- HfTi2O6 (10-1) surface in C2/m: r2SCAN ionization potential 7.22 eV
- CsGa7 in R-3m: r2SCAN formation energy -0.16 eV/atom
- tetragonal strontium dicarbide in I4/mmm: Meep, on r2SCAN with the gap of HSE06 wire grid's extinction ratio at 193 nm 17.6 dB, wire grid's transmittance at 193 nm 41 %
- D023 Pd3In: r2SCAN bulk modulus 162 GPa
- CaAl2P2 in P63/mmc: HSE06 lattice thermal conductivity along a at 300 K by the Boltzmann equation in HSE06 17.72 W/(m K), lattice thermal conductivity along b at 300 K by the Boltzmann equation in HSE06 17.72 W/(m K), lattice thermal conductivity along c at 300 K by the Boltzmann equation in HSE06 11.68 W/(m K), free path beyond which half of the heat is carried at 300 K by the Boltzmann equation in HSE06 38.2 nm, mean lattice thermal conductivity with one isotope of each element at 300 K by the Boltzmann equation in HSE06 15.97 W/(m K), share of the heat-carrying phonons' scattering that is by four-phonon collisions at 300 K by the Boltzmann equation in HSE06 6.7 %
- ordered Mg0.5Hg0.25Zn0.25S in I-42m: harmonic phonons in HSE06 (as a correction to r2SCAN's) mean phonon frequency by HSE06 215 cm⁻¹, zero-point energy by HSE06 39.9 meV per atom, lowest phonon among the waves that double the cell (negative if imaginary) by HSE06 39 cm⁻¹, top of the phonon spectrum by HSE06 400 cm⁻¹, root-mean-square displacement of Zn along one axis at 0 K by HSE06 0.04862 Å
- MnNi5 in Cmmm, transition: Curie: r2SCAN linear response, Monte Carlo Curie temperature by linear response 1243 K
- zircon-type scandium orthophosphate in I41/amd: r2SCAN shear modulus 88 GPa, Young's modulus 226 GPa
- AlGeTe3 in P-31m: HSE06+D3 calculated least direct gap 1.55 eV, calculated band gap with spin-orbit coupling 1.13 eV, density 5.78 g/cm³, energy above competing phases -18 meV/atom
- SiS2 (silicon disulfide) in P21/c, carriers: electrons: HSE06 electron mass in HSE06, in the lightest direction 0.27 mₑ, electron mass in HSE06, in the heaviest direction 15.59 mₑ, assured density-of-states mass of the electrons in HSE06 2.08 mₑ, complexity factor of the electrons in HSE06 5.3, assured complexity factor of the electrons in HSE06 5.3, least vertical distance from the electrons' band to the next, near its edge, in HSE06 0.00 eV
- LaPtSi2 in Cmcm: r2SCAN density 8.23 g/cm³, energy above competing phases -23 meV/atom, cohesive energy 5.84 eV/atom, states at Fermi level 0.33 per eV per atom
- AuSe2 in P21/c: HSE06 magnetic moment 0.00 μB/atom
- AgZnInTe3 in I-42d: r2SCAN density 5.78 g/cm³, energy above competing phases 11 meV/atom, cohesive energy 2.69 eV/atom
- HfZr2C2 in C2/m: r2SCAN magnetic moment 0.00 μB/atom
- Sr3Pd2Au3 in P-62m: r2SCAN shear modulus 21 GPa, Young's modulus 57 GPa
- orthorhombic perovskite NdRhO3: r2SCAN shear modulus 71 GPa, Young's modulus 189 GPa